Computed values

Calculations on a HgZnTe₂(010) slab [No. 33] (8.9 Å thick) with HSEsol yield a valence band maximum below the vacuum level of 5.73 eV.
With DFT (r2SCAN), we obtain for InGa₃P₃Sb [No. 6] an average distance between Ga and its 4 nearest neighbours of 2.463 Å.
With DFT (r2SCAN), we obtain for a film, in (110) orientation, of ThIrBi (about 7 Å thick, with yttrium in place of the outermost thorium) a work function φ of 3.71 eV.
Calculations on LaZrNi₈B₂ [No. 191] with DFT (r2SCAN) yield an a-axis lattice constant of 4.925 Å and a c lattice constant of 6.954 Å.
Calculations on a Zr₂AlC(112̄0) slab [No. 166] (4.9 Å thick) with hybrid DFT (HSE06) (remark: doubtful: it includes the strain energy of another functional's geometry) yield a surface energy γ of 2.32 J/m2.
With HISS, we obtain for CaMnSb₂ [No. 129] (remark: not the ground state) a net magnetic moment μ of 1.16 μ_B/atom.
Calculations on a film, in (100) orientation, of InAlO₃ (approximately 10 Å thick, indexed in the ordered unit cell, with Se on the outermost O sites) with DFT (PBEsol) yield a calculated E_g^dir of 1.104 eV.
With AM05, we obtain for RhZnSn [F-43m] a DOS within ~0.4 eV of E_F of 0.464 states/eV per atom.
With HISS+SOC, we obtain for a neutral hydrogen interstitial defect in ZrTa₂C₃ [No. 15] (36 atoms/cell) a DOS within ~0.4 eV of E_F of 0.211 states/eV per atom.
Calculations on the (110) surface of RuPtZnAl [F-43m] (4.2 Å film) with rev-vdW-DF2 (remark: doubtful: it includes the strain energy of another functional's geometry) yield a surface energy γ of 2.09 J/m2.
With DFT (PBEsol), we obtain for a neutral platinum vacancy in CaLa₂Pt₂ [No. 127] (30 atoms/cell) a DOS within ~0.4 eV of E_F of 0.861 states/eV per atom.
Calculations on a Fe₄CoPt₃(100) slab [No. 139] (5.6 Å thick) with PET-OMat-S (machine-learned potential) yield a surface energy γ of 2.22 J/m2.
Calculations on palladium replacing niobium in niobium monosulfide (NbS) [No. 164] (1 of 18 replaced) with SCAN+rVV10 (remark: doubtful: it includes the strain energy of another functional's geometry) yield a substitutional energy of 0.97 eV.
Calculations on the (100) surface of PuMn2Si2 [I4/mmm] (3.8 Å film) with PBEsol+SOC (remark: doubtful) yield a DOS within ~0.2 eV of E_F of 1.183 states/eV per atom, a maximum site-projected spin moment of 2.067 μ_B and a maximum on-site orbital magnetic moment (absolute value) of 0.674 μ_B.
Calculations on lanthanum replacing strontium (9-fold site) in strontium digermanide (SrGe₂) [No. 62] (1 of 8 replaced) with TM (remark: doubtful: it includes the strain energy of another functional's geometry) yield a substitutional energy of -0.22 eV.
With r2SCAN+rVV10, we obtain for a 2D form of Hf₂VSnSe₈ [No. 10] (2L) (remark: not the ground state) a maximum site-projected spin moment of 1.203 μ_B.